Q: What does HSE06 give for O-deficient site (V_O) with 2 F added, close to the a-Al₂O₃/a-SiO₂ interface (0.6 angstroms inside the Al₂O₃ (amorphous) from interface 1) (remark: one site in one model; not checked against measurements)?
A: The F binding energy, positive when bound, referenced to 2 separate F_i 4.7 Å into a-SiO₂, EF at mid-gap of a-Al₂O₃ is 5.87 eV and the binding energy relative to 2 separated F interstitials 4.7 Å deep in amorphous SiO₂ (positive for binding), with the Fermi level at the a-Al₂O₃ CBM is 0.44 eV.